First-principles data

| Crystal | Space group | Functional | Result | measured |
|---|---|---|---|---|
| strontium titanate | R-3 | HSE06+BSE | electron–hole binding energy of the lowest direct excitonic state 1.045 eV; lowest optically allowed excitonic transition energy 4.419 eV; 589 nm refractive index with excitonic contributions included 2.184 | SrTiO3 (cubic, Pm-3m): refractive index 2.41 (mean index) |
| AgInC₄N₄ | P-43m | HSE06+BSE | electron–hole binding energy of the lowest direct excitonic state 2.018 eV; lowest optically allowed excitonic transition energy 3.955 eV; 589 nm refractive index with excitonic contributions included 1.641 | - |
| YZrTaO₆ | P4₂nm | HSE06+BSE | electron–hole binding energy of the lowest direct excitonic state 0.537 eV; 589 nm refractive index with excitonic contributions included 2.228 | - |
| Ca3SeO6 | R-3 | HSE06+BSE | electron–hole binding energy of the lowest direct excitonic state 1.667 eV; lowest optically allowed excitonic transition energy 4.211 eV; 589 nm refractive index with excitonic contributions included 1.952 | - |
| LiTlGeF6 | P312 | HSE06+BSE | electron–hole binding energy of the lowest direct excitonic state 1.524 eV; lowest optically allowed excitonic transition energy 4.916 eV; 589 nm refractive index with excitonic contributions included 1.681 | - |
| zinc hexafluorozirconate | R-3 | HSE06+BSE | electron–hole binding energy of the lowest direct excitonic state 2.632 eV; lowest optically allowed excitonic transition energy 6.575 eV; 589 nm refractive index with excitonic contributions included 1.532 | - |
| Mg₂ZrO₄ | C2/m | G0W0+BSE | electron–hole binding energy of the lowest direct excitonic state 1.117 eV; lowest optically allowed excitonic transition energy 5.354 eV; 589 nm refractive index with excitonic contributions included 1.839 | - |
| CaAsPN4 | Cc | HSE06+BSE | electron–hole binding energy of the lowest direct excitonic state 0.615 eV; lowest optically allowed excitonic transition energy 4.174 eV; 589 nm refractive index with excitonic contributions included 2.195 | - |